{"compound": "MoW3S8", "space_group": "Imm2", "system": "neutral S vacancy (site 4 of 4), 24-atom cell, from the pure elements", "method": "DFT (PBE)", "remark": "doubtful: it includes the strain energy of another functional's geometry", "defect formation energy [eV]": 2.76}
{"compound": "Si4CGe3", "space_group": "Pm", "system": "neutral vacant Si site (site 1 of 8), 32-atom cell, from the pure elements", "method": "AM05", "remark": "doubtful: it includes the strain energy of another functional's geometry", "defect formation energy [eV]": 1.81}
{"compound": "CdBe3SSe3", "space_group": "R3m", "system": "neutral Cd vacancy, 32-atom cell, from the pure elements", "method": "MACE-MPA-0 (machine-learned potential)", "defect formation energy [eV]": 1.31}
{"compound": "TaNb5C2N4", "space_group": "P1", "system": "neutral Nb vacancy (site 3 of 5), 24-atom cell, from the pure elements", "method": "DFT (PBEsol)", "defect formation energy [eV]": 3.12}
{"compound": "indium aluminum nitride InAlN2", "space_group": "I-42d", "system": "neutral Al on the In site, 32-atom cell, from the pure elements", "method": "LAK", "remark": "doubtful: it includes the strain energy of another functional's geometry", "defect formation energy [eV]": -2.44}
{"compound": "hafnium zirconium nitride Hf5ZrN6", "space_group": "C2/m", "system": "neutral vacant Hf site (site 2 of 3), 36-atom cell, from the pure elements", "method": "MACE-MPA-0 (machine-learned potential)", "defect formation energy [eV]": 2.11}
{"compound": "Si8CGe7", "space_group": "P1", "system": "neutral vacant Si site (site 4 of 4), 32-atom cell, from the pure elements", "method": "PET-OMat-S (machine-learned potential)", "defect formation energy [eV]": 2.21}
{"compound": "In2PAs", "space_group": "I-42d", "system": "neutral P on the In site, 32-atom cell, from the pure elements", "method": "DFT (PBE)", "remark": "doubtful: it includes the strain energy of another functional's geometry", "defect formation energy [eV]": 1.98}
{"compound": "hafnium tantalum titanium selenide Hf2Ta2TiSe10", "space_group": "P3m1", "system": "neutral vacant Se site (site 4 of 10), 45-atom cell, from the pure elements", "method": "rev-vdW-DF2", "remark": "doubtful: it includes the strain energy of another functional's geometry", "defect formation energy [eV]": 3.56}
{"compound": "zirconium titanium vanadium nitride ZrTiVN3", "space_group": "P3m1", "system": "neutral vacant N site (next to 3 V and 3 Zr), 24-atom cell, from the pure elements", "method": "MACE-MPA-0 (machine-learned potential)", "defect formation energy [eV]": 2.23}
{"compound": "cubic perovskite NbBaO3", "space_group": "Pm-3m", "system": "neutral vacant Nb site, 40-atom cell, from the pure elements", "method": "DFT (PBEsol)", "remark": "doubtful", "defect formation energy [eV]": 2.93}
{"compound": "Hf-Zr-Mo compound HfZrMo4", "space_group": "F-43m", "system": "neutral Mo on the Hf site, 24-atom cell, from the pure elements", "method": "AM05", "remark": "doubtful: it includes the strain energy of another functional's geometry", "defect formation energy [eV]": 1.92}
{"compound": "HfSnS2Se2", "space_group": "P3m1", "system": "neutral Sn vacancy, 24-atom cell, from the pure elements", "method": "MACE-MPA-0 (machine-learned potential)", "remark": "doubtful: it includes the strain energy of another functional's geometry", "defect formation energy [eV]": 2.81}
{"compound": "GaInPAs", "space_group": "P1", "system": "neutral vacant P site (site 1 of 3), 24-atom cell, from the pure elements", "method": "DFT (PBEsol)", "remark": "doubtful: it includes the strain energy of another functional's geometry", "defect formation energy [eV]": 2.35}
{"compound": "ZrHfO3Te", "system": "neutral vacant Zr site in a sheet, 24-atom cell, from the pure elements", "method": "MACE-MPA-0+D3(BJ) (machine-learned potential)", "defect formation energy [eV]": 3.33}
{"compound": "indium gallium telluride InGaTe2", "system": "neutral vacant In site in a sheet, 36-atom cell, from the pure elements", "method": "PBE+D4", "remark": "doubtful: it includes the strain energy of another functional's geometry", "defect formation energy [eV]": 2.52}
{"compound": "lead bismuth zirconium oxide PbBi2ZrO6", "space_group": "R3", "system": "neutral Pb on the Bi site (site 2 of 2), 30-atom cell, from the pure elements", "method": "DFT (LDA)", "defect formation energy [eV]": 0.81}
{"compound": "W3Ge2Si4", "space_group": "Fmm2", "system": "neutral vacant Si site (next to 4 Ge, 1 Si and 5 W), 27-atom cell, from the pure elements", "method": "rSCAN", "remark": "doubtful: it includes the strain energy of another functional's geometry", "defect formation energy [eV]": 1.86}
{"compound": "Sn2SeS3", "system": "neutral S on the Sn site (next to 4 S and 2 Se) in a sheet, 36-atom cell, from the pure elements", "method": "DFT (r2SCAN)", "remark": "doubtful: it includes the strain energy of another functional's geometry", "defect formation energy [eV]": 3.23}
{"compound": "rock-salt HfN", "space_group": "Fm-3m", "system": "neutral N interstitial, 32-atom cell, Hf-rich", "method": "MACE-MPA-0 (machine-learned potential)", "defect formation energy [eV]": 6.43}
{"compound": "zirconium titanate", "space_group": "P2_1/m", "system": "neutral vacant O site (site 3 of 4), 24-atom cell, from the pure elements", "method": "DFT (PBE)", "remark": "doubtful: it includes the strain energy of another functional's geometry", "defect formation energy [eV]": 5.04}
{"compound": "SrCaAsI", "space_group": "Pmm2", "system": "neutral Ca vacancy, 32-atom cell, from the pure elements", "method": "DFT (PBEsol)", "remark": "doubtful: the cell isn't fully relaxed", "defect formation energy [eV]": 1.98}
{"compound": "manganese zinc telluride Mn2ZnTe3", "space_group": "P-3m1", "system": "neutral Mn on the Te site (next to 3 Mn and 3 Zn), 24-atom cell, from the pure elements", "method": "DFT (PBEsol)", "defect formation energy [eV]": 1.90}
{"compound": "Pb4S2SeTe", "space_group": "P2/m", "system": "neutral vacant Pb site (next to 3 S, 1 Se and 2 Te), 32-atom cell, from the pure elements", "method": "DFT (PBE)", "remark": "doubtful", "defect formation energy [eV]": 2.07}